First-principles data

Y₃Pd₂Zn(101̄0) slab (P3̄m1, No. 164), 4.3 Å film by DFT (r2SCAN) => electron work function 3.00 eV
TaMoSe₄ (Pm, No. 6), two-dimensional structure, 2 layers by rVV10 => electron work function 5.58 eV
TiPd₂Sn, (100) slab, about 8 Å thick ({110} on the underlying tetragonal axes), with Rh for the outermost Pd by DFT (r2SCAN) (remark: doubtful) => electron work function 4.12 eV
YZr2Zn (P4mm), (110) surface, 7.0 Å film by DFT (PBEsol) => electron work function 3.58 eV